First-principles data

Pb$_2$STe (R3m), (0001) biaxial strain, ε = -1%
functional: DFT-PBEsol
energy relative to the unstrained cell: 1.371 meV/atom
mean in-plane stress, positive in tension: -0.736 GPa

carbon tetraiodide (I$\bar{4}$2m), -0.8% uniaxial strain parallel to [110]
functional: rev-vdW-DF2
energy relative to the unstrained cell: 0.126 meV/atom
uniaxial stress, positive in tension: -0.113 GPa

Rb2SBr4 (I4/mmm), +3% shear strain between [100] and [001]
functional: rMS-RPBEl
energy relative to the unstrained cell: 0.318 meV/atom
shear stress: 0.075 GPa

Au$_9$InSn$_2$ (P$\bar{6}$m2), (0001) biaxial strain, ε = +1.5%
functional: DFT-PBEsol
remark: doubtful
energy relative to the unstrained cell: 0.514 meV/atom

FeCoNi$_2$ (I4/mmm), (001) biaxial strain, ε = +2.4%
functional: PET-OMat-S (machine-learned potential)
energy relative to the unstrained cell: 9.591 meV/atom
mean in-plane stress, positive in tension: 5.471 GPa

Ag$_2$HgGeSOTe$_2$ (P1), +1% biaxial strain in (001), no Poisson relaxation
functional: DFT-PBEsol
energy relative to the unstrained cell: 1.360 meV/atom
mean in-plane stress, positive in tension: 1.042 GPa

CsZnP (P$\bar{6}$m2), -2.4% [1$\bar{1}$00] uniaxial strain, lateral dimensions fixed
functional: PET-OMAD-S (machine-learned potential)
energy relative to the unstrained cell: 4.853 meV/atom
uniaxial stress, positive in tension: -2.436 GPa

Ta2W9Mo (P-3m1), +1.6% biaxial strain in the (11-20) plane, other dimensions held
functional: PET-OMAD-S (machine-learned potential)
energy relative to the unstrained cell: 15.17 meV/atom
mean in-plane stress, positive in tension: 9.177 GPa

PuAl$_3$ (R$\bar{3}$m), +3.6% [11$\bar{2}$0] uniaxial strain, lateral dimensions fixed
functional: MACE-MPA-0 (machine-learned potential)
remark: not the ground state
energy relative to the unstrained cell: 8.491 meV/atom
uniaxial stress, positive in tension: 3.675 GPa

A15 Zr$_3$Au (Pm$\bar{3}$n), (111) biaxial strain, ε = -1.5%
functional: DFT-PBEsol
remark: doubtful
energy relative to the unstrained cell: 5.103 meV/atom

Ba$_2$Cu$_2$PAs (P$\bar{6}$m2), (10$\bar{1}$0) biaxial strain, ε = +1.5%
functional: PET-OMAD-S (machine-learned potential)
energy relative to the unstrained cell: 4.025 meV/atom
mean in-plane stress, positive in tension: 1.717 GPa

Zn3V2O8 (R-3m), +2% biaxial strain in the (0001) plane, other dimensions held
functional: MACE-MPA-0 (machine-learned potential)
energy relative to the unstrained cell: 7.010 meV/atom
mean in-plane stress, positive in tension: 4.585 GPa

BaTa$_2$As$_2$O$_{11}$ (R$\bar{3}$m), +4.5% [1$\bar{1}$00]/[11$\bar{2}$0] shear strain
functional: DFT-PBEsol
energy relative to the unstrained cell: 5.246 meV/atom
shear stress: 2.419 GPa

Ta$_5$Mn$_4$Ir (P4/mmm), -1.2% uniaxial strain parallel to [110]
functional: DFT-r2SCAN
energy relative to the unstrained cell: 1.416 meV/atom
uniaxial stress, positive in tension: -2.476 GPa

MgZnSc$_4$Se$_8$ (F$\bar{4}$3m), +1% biaxial strain in (001), no Poisson relaxation
functional: DFT-PBEsol
energy relative to the unstrained cell: 1.811 meV/atom
mean in-plane stress, positive in tension: 1.355 GPa

CaN6 (Fddd), -2.4% biaxial strain in the (100) plane
functional: DFT-r2SCAN
energy relative to the unstrained cell: 5.046 meV/atom
mean in-plane stress, positive in tension: -2.158 GPa